Simulation summary

baddeleyite-type hafnium dioxide, Mo-for-Hf substitution (Mo<sub>Hf</sub>), charge -3, spin 1/2, about C1 symmetry, nucleus: Mo with 5 O at 2.04 to 2.27 Å and 1 Hf at 2.74 Å, part of the defect and with the most spin; r²SCAN on HSE06 geometries (remark: this charge is never the stable one); net unpaired spin inside the atomic Voronoi polyhedron: 0.977 electrons
Si(100) 2×1 with both atoms of every dimer bearing one Cl, etch step H(g) → H (on its neighbour Si), with the surface's Si-Si parted (the first reaction of H• near the Si-Si back bond of (*Si)2(*SiCl)SiCl), 1.18 nm² supercell; r²SCAN+rVV10 (remark: not checked against measurements); adsorption energy E<sub>ads</sub> prior to reaction, with negative values for exothermic adsorption: -0.07 eV; energy change from the separated reactants to the product: -1.01 eV
bare (0001) face of ruthenium, reaction [C6H17N2Si]* + HfI4 → I* + [C6H17N2Si]HfI3* at a full inhibitor layer of bis(dimethylamino)dimethylsilane (bound by SiMe2(NMe2)2 → SiC6H17N2* + ½ H2; 1.9 per nm²), surface cell area 1.57 nm²; r²SCAN+rVV10 (remark: not checked against measurements; a higher saddle may lie on the way; an unconfirmed saddle); apparent barrier (transition state vs. separated reactants): 0.01 eV; energy barrier with respect to the adsorbed state: 0.51 eV
quartz (silicon dioxide) in P3<sub>2</sub>21, #154, defect pair of a Ge-for-Si substitution and an O vacancy (Ge<sub>Si</sub>–V<sub>O</sub>), charge +1, spin 1/2, about C1 symmetry, nucleus: O with 2 Si at 1.61 Å, 4.28 Å from the atom with the most spin; HSE06 (remark: this charge is never the stable one); p-orbital spin population in the atom's PAW sphere: 0.003 electrons
amorphous gallium zinc oxide with an atomic Ga:Zn ratio of 1:5, O atom (bonded to 4 Zn; 2.47 Å from the defect) at interstitial H (charge +1; as a hydroxyl; nearest metals Zn at 2.3 Å, Zn at 2.4 Å, Zn at 2.5 Å, Zn at 2.7 Å and Zn at 2.7 Å); r²SCAN (remark: not checked against measurements; a learned potential made the glass; includes a lasting rearrangement of the glass; without the cell's charged background, about 0.2 eV higher per unit of positive charge; with the core hole its sign may differ); initial-state O 1s core-level binding energy shift relative to the O average in the defect-free film: -0.18 eV; initial-state contribution to the O 1s binding energy shift, referenced to the same atom with no defect present: 0.02 eV
reaction MoH((CH3)3CN)2Cl* → Mo((CH3)3CN)2Cl* + H* on Mo(110); r²SCAN+rVV10//rev-vdW-DF2 (remark: this method puts whole depositions too far uphill; a ligand is bound by another atom than usual); energy change of the surface reaction, each species adsorbed on its own: 0.43 eV
amorphous oxide with a metal composition of In:Ga:Zn = 4:2:3, In atom (bonded to 6 O; 3.21 Å from the defect) at interstitial H (charge -1; as H on metal; nearest metals Zn at 1.7 Å, In at 2.0 Å, Zn at 2.4 Å, Ga at 3.2 Å and In at 3.2 Å); r²SCAN (remark: such values missed their lab check, which had only other elements; a learned potential made the glass; usually not the lowest form at this charge); indium-115 quadrupolar coupling C_Q: -155 MHz; asymmetry parameter of the nuclear quadrupole interaction: 0.57
amorphous InGaZnO<sub>4</sub>, Ga atom (with a share of the trapped electrons; neighbours O at 1.90, 1.92 and 1.94 Å; nearest metal Zn at 2.59 Å; 3.98 Å from the defect) at an O vacancy holding one H (charge -1; as H on metal; the missing O was bonded to 1 In, 2 Ga and 1 Zn; nearest metals Ga at 1.8 Å, Ga at 2.1 Å, In at 2.3 Å, Zn at 2.4 Å and In at 3.7 Å); r²SCAN ΔSCF (remark: not checked against measurements; a learned potential made the glass; metals trap two of the electrons, and in HSE06 such forms are almost never as stable as charge +1; without the cell's charged background, about 0.2 eV higher per unit of positive charge); XPS chemical shift ΔE<sub>b</sub> of the Ga 2p level relative to its mean in the defect-free film: -0.47 eV
gaseous pentaethoxotantalum (Ta(OEt)5), C atom (bonded to 2 H, O and C; one of 5 alike), single molecule in vacuum; r²SCAN ΔSCF on r²SCAN+rVV10 geometries (remark: its lab check passed, but lacked some of these elements); C 1s BE (vs. E<sub>vac</sub>, one-point calibration to experiment): 291.67 eV; carbon 1s core-electron binding energy shift (ΔCEBE) from C bonded to 4 H in gaseous CH<sub>4</sub>: 0.83 eV; initial-state C 1s chemical shift referenced to C bonded to 4 H atoms in the free CH<sub>4</sub> molecule: 1.79 eV; C 1s final-state shift (screening part only) vs. C bonded to 4 H in CH<sub>4</sub>(g): -0.96 eV
HNEt2 adsorbed on bare α-Al2O3(0001), coverage 0.73 per nm², intact; HSE06-D3//r²SCAN+rVV10; adsorption energy (negative if bound): -2.40 eV
free-standing (010) slab of polar orthorhombic (Pca21) ZrO<sub>2</sub> with 8 cation layers, P ∥ c, 2 H<sub>2</sub>O(ads) per face, 27 Å² cell; LDA on r²SCAN+rVV10 geometries (remark: the same calculation in r2SCAN+rVV10 missed its lab check); specific surface energy (mean of both faces, relative to the crystal and free H2O at 0 K): -0.5 J/m2; E<sub>ads</sub> per H<sub>2</sub>O on the clean slab (negative if exothermic): -1.990 eV
gas-phase dissociative attachment (e + IrCl(OH) → OH + IrCl⁻); ωB97M-V//ωB97X-D3(BJ) (remark: not checked against measurements; a ground state's spin is unsure); 0 K thermochemical limit for the reaction: 2.02 eV
tBuCOOH adsorbed on β-Si3N4(0001) with 6.0 NH2 and 6.0 NH per nm², molecular adsorbate, areal density 0.67 nm⁻²; HSE06-D3//r²SCAN+rVV10 (remark: not checked against measurements); adsorption energy (negative if bound): -0.86 eV
hexagonal Zr<sub>4</sub>Al<sub>3</sub> in P6/mmm, #191, single-crystalline, specularity parameter p = 0, average over crystal orientations; r²SCAN with spin–orbit coupling + a Boltzmann size-effect model (remark: not checked against measurements; its bulk resistivity comes from a calculation that missed its lab check); ρ(295 K) of a square wire, w = h = 5 nm: 64.2 micro-ohm cm; ρ(295 K) of a square wire, w = h = 10 nm: 44.1 micro-ohm cm; ρ(295 K) of a square wire, w = h = 20 nm: 34.1 micro-ohm cm; ρ(295 K) of a square wire, w = h = 50 nm: 28.3 micro-ohm cm
4H-silicon carbide, Cu diffusing interstitially, path: the lowest for long-range travel, charge +1; HSE06 (remark: a rival form or path lies close; not checked against measurements); minimum eigenvalue of ΔP<sub>ij</sub> = P<sub>ij</sub>(saddle) − ⟨P<sub>ij</sub>(ground state)⟩, averaged over orientations, P being the elastic dipole tensor (positive for expansion): -3.4 eV; ΔP<sub>2</sub> (ΔP<sub>1</sub> ≤ ΔP<sub>2</sub> ≤ ΔP<sub>3</sub>), principal values of the saddle-point elastic dipole minus the orientation-averaged ground-state dipole, positive = expansive: 5.2 eV; max. principal value of the migration dipole tensor, transition state minus orientational average of the ground state (> 0 for expansion): 6.5 eV
gas-phase reaction Cu(nacnac)(NCMe) → Cu(nacnac) + MeCN, NCMe: acetonitrile, nacnac: N,N'-dimethyl-2,4-pentanediiminato; a collision-limit estimate on PBE0-D3(BJ) (remark: not checked against measurements); upper-limit estimate of log10(k<sub>∞</sub> / s⁻¹) at T = 200 °C: 7.3; upper-limit estimate of log10(k<sub>∞</sub> / s⁻¹) at T = 300 °C: 8.9; upper-limit estimate of log10(k<sub>∞</sub> / s⁻¹) at T = 400 °C: 10.1